[transition-state theory on rev-vdW-DF2//r2SCAN+rVV10] bare copper(111), tricarbonyl(trimethylenemethane)ruthenium adsorbed on a full inhibitor layer of acetylacetone (enol) (bound by Hacac → C5H7O2* + ½ H2; 2.7 per nm²), less one molecule per cell,, surface cell area 1.48 nm², p = 10 Pa (remark: not checked against measurements; the inhibitors move aside, over an unknown barrier; with estimated vibrations): log10 of the equilibrium fractional coverage of the molecular (non-dissociated) precursor state at 250 °C, ignoring its reactions = -9.3
[transition-state theory on ωB97M-V//r2SCAN+rVV10] dried a-SiO2 substrate with strained Si exposed at the surface and free OH at 1.4 groups/nm², reaction O-H* + Ru(tmm)(CO)3 → O-Ru(CO)3(tmm·H)* (Ru(tmm)(CO)3 = tricarbonyl(trimethylenemethane)ruthenium) at a full inhibitor layer of (dimethylamino)trimethylsilane (bound by SiMe3(NMe2) → SiC3H9* + C2H6N*; 0.7 per nm²), surface cell area 1.45 nm², p = 10 Pa (remark: not checked against measurements; one patch of a glass that a learned potential made; the product can fall back, so it assumes a further step that takes 1 s; the slab has a lower form; with estimated vibrations): log10(r_net / s⁻¹) per site at 150 °C, competing reactions neglected = -8.6, log10(r_net / s⁻¹) per site at 250 °C, competing reactions neglected = -7.2, log10(r_net / s⁻¹) per site at 350 °C, competing reactions neglected = -7.7
[rev-vdW-DF2//r2SCAN+rVV10] amorphous HfO2 with 6.7 OH per nm², HfCl4 adsorbed on a full inhibitor layer of acetylacetone (enol) (bound by Hacac + OH* → C5H7O2* + H2O; 3.3 per nm²), less one molecule per cell,, 1.19 nm² cell (remark: not checked against measurements; one patch of a glass that a learned potential made): molecular E_ads, negative for exothermic adsorption = -0.97 eV
[optB88-vdW//r2SCAN+rVV10] pristine TiN(100), bis(cyclopentadienyl)nickel adsorbed, supercell area of 1.16 nm² (remark: not checked against measurements; the adsorbed molecule has a nearly broken bond): molecular E_ads, negative for exothermic adsorption = -2.13 eV
[optB88-vdW//r2SCAN+rVV10] disordered RuO2 layer on Ru(0001), with 3.8 OH per nm² (a model of ruthenium's native oxide), HfCl4 adsorbed on a full inhibitor layer of butanethiol (bound by BuSH + OH* → C4H9S* + H2O; 3.8 per nm²), less one molecule per cell,, 1.57 nm² cell (remark: not checked against measurements; includes a rearrangement of the surface; its electronic state is in doubt; one patch of a glass that a learned potential made; the reference layer relaxed to a lower form): molecular E_ads, negative for exothermic adsorption = -1.58 eV
[rev-vdW-DF2//r2SCAN+rVV10] bare tungsten(110), reaction Mo(NMe2)4 → C8H23MoN4* + H* (by C-H scission; Mo(NMe2)4 = tetrakis(dimethylamido)molybdenum) at a full inhibitor layer of aniline (bound by aniline → C6H6N* + ½ H2; 2.7 per nm²), less one molecule per cell,, supercell area of 1.48 nm² (remark: not checked against measurements): reaction energy with the products still adsorbed, referenced to the separated reactants = -1.38 eV
[transition-state theory on rev-vdW-DF2//r2SCAN+rVV10] bare ruthenium(0001), bis(cyclopentadienyl)cobalt adsorbed on a full inhibitor layer of aniline (bound by aniline → C6H6N* + ½ H2; 1.9 per nm²), less one molecule per cell,, supercell area of 1.57 nm² (remark: not checked against measurements; with estimated vibrations): kB T² d ln k_des/dT for molecular desorption at 250 °C = 1.35 eV, log10 of the rate constant for non-dissociative desorption in s⁻¹ at 150 °C = 1.8, log10 of the rate constant for non-dissociative desorption in s⁻¹ at 250 °C = 4.9, log10 of the rate constant for non-dissociative desorption in s⁻¹ at 350 °C = 6.9
[transition-state theory on rev-vdW-DF2//r2SCAN+rVV10] 0.50 ML O/Mo(110) in the (2×1) phase (3-fold hollow sites), tetrakis(dimethylamido)hafnium adsorbed on a full inhibitor layer of (dimethylamino)trimethylsilane (bound by SiMe3(NMe2) → SiC3H9* + C2H6N*; 1.1 per nm²), less one molecule per cell,, surface cell area 1.82 nm², p = 10 Pa (remark: not checked against measurements; with estimated vibrations): log10 of the equilibrium fractional coverage of the molecular (non-dissociated) precursor state at 250 °C, ignoring its reactions = 0.0